Calculated properties

With r2SCAN, we obtain for a (0001)-oriented Ti₅Sb₃ surface (P6₃/mcm) a work function φ of 3.32 eV.

With r2SCAN, we obtain for the (110) surface of Y2ScAlO (P4/mmm) a work function φ of 2.74 eV.